| compound | space group | theory | computed energy gap [eV] |
|---|---|---|---|
| CaMg$_2$Cu$_2$ | I4/mmm | DFT-r2SCAN | 0.00 |